DD-r²SCAN predicts that interstitial O in monoclinic ZrO2 (space group P21/c) (net spin 0 μB at charge 0 and 1 μB at charge -1) (remark: a lower electronic state was found; one charge is never the lowest (negative U); one vibration describes it poorly; from an extrapolated curve; such barriers missed their lab check, and real ones can be far lower) has an electron capture barrier Eb (classical, CCD, initial charge state q = 0) of 0.11 eV and an activation barrier for capture of an electron at charge 0, Marcus model of 0.03 eV.

r2SCAN meta-GGA gives the C atom at the Σ3 twist boundary on the (110) plane of bcc W (most stable interstitial site, solute coverage of 1 atom per 0.85 nm²) (remark: this method missed its lab check) a segregation energy relative to an interstitial site in bulk W (negative = favorable segregation) of -1.61 eV.

r2SCAN meta-GGA predicts that polar orthorhombic (Pca21) HfO2 with Sr on 3.12% of the cation sites and W on 3.12% of the cation sites (unstressed, disorder represented by a single Hf30SrWO64 quasirandom cell) (remark: not checked against measurements) has an a-axis lattice parameter of 5.264 Å, a cell length b of 5.045 Å and a cell parameter c of 5.077 Å.

r²SCAN-D4/SMD//B3LYP-D4 predicts that the Ti–N bond-breaking step in wet etching of surface-oxidized titanium nitride by aqueous H2O2 (TiF3-NH2 cluster, no O–O scission) (1 M etchant, 3 more waters treated explicitly, bond from the metal to the incoming group forms first) (remark: this method missed its lab check; the change with temperature is unreliable; the metal has fewer neighbors than in many solids, so may react far more easily than its film; the metal may hold too few waters; ωB97M-V's barriers on metals are below measured ones) has a log10(k_Eyring/s⁻¹) per bond at 80 °C with 1 mol/L etchant of 6.7.

r2SCAN meta-GGA gives Ar migration by the interstitial mechanism in zinc-blende GaAs (space group F-43m) (path: the lowest for long-range travel, charge 0) a migration energy ΔEm of 1.01 eV.

HSE06 ΔSCF predicts that a Ga atom (bonded to 4 O at 1.82 to 1.88 Å; 2.7 Å from the defect's centre; 5.8 Å into the amorphous InGaZnO4 from the other interface) at an O vacancy (charge +2; 6.5 Å into the amorphous InGaZnO4 from the interface) in a stack of amorphous InGaZnO4 with an amorphous HfO2 overlayer (remark: atoms' shifts narrowly missed their lab check; one small model of the interface) has a gallium 2p binding energy minus its average over the interior of the amorphous InGaZnO4 lacking the defect of 0.86 eV.

r²SCAN+rVV10 gives the reaction Zr* + PEt3(g) → Zr(PEt3)* at a top Zr atom (originally bonded to 6 F) on β-ZrF4 (100) facet (1.54 nm² surface cell) (remark: not checked against measurements) an energy of reaction for ligand uptake of -1.90 eV.

HSE06 hybrid DFT gives an Al–B defect pair (Al_Si–B_C) in 3C-silicon carbide (3C polytype, charge -1, spin 1/2, about C3v symmetry, nucleus: Si with 4 C at 1.87 to 1.89 Å, 4.66 Å from the atom with the most spin, mean of 3 alike) a net spin within the atom's Voronoi cell of 0.006 electrons, a l = 0 projected spin population in the atom's PAW sphere of 0.001 electrons, a spin-up minus spin-down p occupation in the atom's PAW sphere of 0.003 electrons and a d-projected spin magnetization within the atom's PAW sphere of 0.001 electrons.

r²SCAN+rVV10 gives the band of the rock of CH3 bonded to Si (2 modes per cell) at the reacting site after the step SiH3CH3(g) → SiH3* + CH3* (at the two atoms of one dimer (bare Si and bare Ge)) on otherwise H-terminated Si(001)-2×1 (cell area 2.4 nm²) (remark: the product may have lower forms) a mean harmonic wavenumber weighted by IR intensity of 782 1/cm and a ν̃_harm with H replaced by ²H of 610 1/cm.

HSE06 hybrid DFT predicts that an O vacancy near the interface between monoclinic ZrO2(001) and amorphous SiO2, ZrO2 on top (site in the amorphous SiO2 film, 0.6 Å off interface 2, bonds to 1 silicon and 1 zirconium) (remark: one site in one model; a metastable level; not converged with the cell's size; this method missed its lab check; includes rebonding) has an optical level for charge +1 to +2, above the valence-band maximum of monoclinic ZrO2 of 0.63 eV, a reorganisation energy released in charge state +2 after vertical charge transition from +1 of 3.58 eV and a mass-weighted structural difference between the equilibrium geometries in charge states +2 and +1 of 12.0 amu^½ Å.

rev-vdW-DF2 predicts that an ordered monolayer of the thiol C12H26S (R-SH → RS* + ½ H2, R = dodecyl) on bare NiAl(110) (4.33 molecules per nm², 1 per cell) has a N_gauche in the tails of 0 per cell, an average number of molecule–surface bonds of 2 per molecule, a distance from the adsorbed molecule's S to the surface Ni it is bonded to of 2.27 Å and a distance from the adsorbed molecule's S to the surface Al it is bonded to of 2.36 Å.

GGA-PBEsol predicts that a single adsorbed platinum atom on (110)-oriented molybdenum strained 3% in biaxial tension (remark: the same calculation in r2SCAN+rVV10 missed its lab check on metal adatoms) has an E_ads (vs. isolated atom, negative = bound) of -6.978 eV.

ωB97X-D3(BJ) gives the transition state of the gas-phase protolysis Rh(OH)2F4 + H2O → Rh(OH)3F3 + HF (quartet path) a forming H–F bond length of 0.94 Å and a Mayer bond order (MBO) of the H–F bond being formed of 0.91.

harmonic transition-state theory on rev-vdW-DF2 predicts that the step IrCl(CO)3* + O* → IrCl(CO)2* + CO2* on Ir(111) with a preadsorbed O coverage of 7.8 nm⁻² (surface cell area 1.03 nm²) (remark: this method missed its lab check on clean surfaces' barriers; the barrier may be too high, as the path starts above the reactants' lowest state; the layer rearranges into a higher form than its reference, and a lower one may exist; the barrier may be too low, as DFT didn't follow the whole path; a lower path may have been missed; DFT didn't follow the whole path; may be too fast, as any rise to the separated fragments isn't counted) has a common logarithm of the rate constant of the forward reaction in s⁻¹ per site, at 200 °C and unit coverages of 1.0, a common logarithm of the rate constant of the forward reaction in s⁻¹ per site, at 300 °C and unit coverages of 3.2 and a common logarithm of the rate constant of the forward reaction in s⁻¹ per site, at 400 °C and unit coverages of 4.7.

r²SCAN + T-matrix and Boltzmann transport gives interstitial C in monoclinic HfO2 (space group P21/c) (neutral, 1e20 defects/cm³, axes a < b < c) (remark: this method missed its lab check; the host's anharmonic force constants fit less well than usual; its structure depends on the supercell's size) a κph (∥ a, 300 K) of 11.6 W m⁻¹ K⁻¹, a κL along b at 300 K of 12.6 W m⁻¹ K⁻¹ and a lattice contribution to the thermal conductivity normal to both the a and b axes at 300 K of 9.80 W m⁻¹ K⁻¹.

r2SCAN meta-GGA gives near-interface V_Ga, fully strained (pseudomorphic) Al0.5Ga0.5N on GaN(0001) (6.2 Å into the GaN from interface 1 (Ga-face (0001) GaN against Al0.5Ga0.5N), site bonded to 4 N) (remark: one site in one model; one charge is only metastable; the defect moves or rebonds away from this site; the same calculation in HSE06 missed its lab check) a defect transition level (+4/+3) above EV of GaN of -0.42 eV.